Computed values

crystal  symmetry  functional  energy relative to the hcp structure [meV/atom]
Ru (ruthenium)  Im-3m  PET-OMAD-S (machine-learned potential)  650.8